Simulation summary

Pb4CdSTe4 (Cm, No. 8), neutral Cd_Pb (site 1 of 4), 30-atom cell, from the pure elements; GGA-PBEsol; formation energy: 0.32 eV
TaMoS2Se2 (R3m, No. 160), neutral V_Se (next to 3 Ta), 24-atom cell, from the pure elements; SevenNet-l3i5 (machine-learned potential) (remark: doubtful: it includes the strain energy of another functional's geometry); formation energy: 1.93 eV
InGaAl2O6 (R3, No. 146), neutral V_In, 40-atom cell, from the pure elements; PBEsol+D3 (remark: doubtful: it includes the strain energy of another functional's geometry); formation energy: 8.37 eV
Sn2GeSiO8 (C2, No. 5), neutral Ge_i, 24-atom cell, from the pure elements; SevenNet-l3i5 (machine-learned potential); formation energy: 0.91 eV